r2SCAN on r2SCAN+rVV10 geometries gives a C atom (in CH3S; bonded to 3 H and S) of reacted MeSH (split into CH3S (on Si) and H (on Si)) on clean NiSi(010) (Pnma setting, b the shortest axis) (θ = 0.89 nm⁻²) (remark: the thin slab distorts; the surface is metastable, as it has a lower form; other products may be lower) a Bader charge on C in the ground state of -0.13 e, a final-state Bader charge of C, including the core-hole charge of -1.11 e and an adsorbate Bader electron gain in the core-hole state (overstates charge transfer) of 0.58.
DFT (r2SCAN) gives a free-standing [001] NW (diameter 0.48 nm) of CuAl2 intermetallic (I4/mcm) (wire stoichiometry Al4Cu2, 6 atoms in the 1D unit cell) a smeared DOS at E_F (Fermi level inside the gap) of 0.132 states/(eV atom).